Computed values

With PET-OMat-S (machine-learned potential), we obtain for cubic PtAg3 in Pm-3m, no. 221 a volume of 17.0 Å³ per atom. Calculations on hexagonal YLu in P-6m2, no. 187 (superlattice with 3/3 periodicity) with HSE06 yield a volume of 32.1 Å³ per atom. Calculations on orthorhombic Pb2CdSe3 in Immm, no. 71 with PBEsol yield a volume of 26.4 Å³ per atom. With PBEsol, we obtain for Ti2TaNb in P21/m (2 + 2 superlattice) a volume of 17.0 Å³ per atom.